ScIn<sub>3</sub>S<sub>6</sub> (R3, rhombohedral), temperature: 300 | Boltzmann equation in the hybrid HSE06 | mean lattice thermal conductivity at 300 K by the Boltzmann equation in HSE06 2.58 W/(m K) | lattice thermal conductivity in its worst direction at 300 K by the Boltzmann equation in HSE06 2.43 W/(m K) | ratio of the best direction's lattice thermal conductivity to the worst's at 300 K by the Boltzmann equation in HSE06 1.18 | mean width of the phonons, as a share of their frequency, at 300 K by the Boltzmann equation in HSE06 3.30 % | share of the lattice thermal conductivity that is tunnelling between modes at 300 K by the Boltzmann equation in HSE06 10.00 %
Hf<sub>2</sub>Te (P6<sub>3</sub>/mmc, hexagonal) | r²SCAN | volume 23.5 Å³ per atom